First-principles data

β-Ga2O3 (C2/m) with substitutional Ta_Ga at a concentration of 3.2×10²¹ cm⁻³ (8.33% of Ga sites) (neutral impurity under periodic boundary conditions, site surrounded by 6 O, site-symmetry group m (C_s), cell held at the undoped r2SCAN lattice, without spin-orbit coupling) was studied in TASK on r2SCAN geometries (remark: not checked against measurements; dopant states pin the Fermi level, so the carrier count is an estimate), where its Ta character of the CBM equals 19 % and its CBM exchange splitting ΔE_ex (minority − majority) equals 0.274 eV.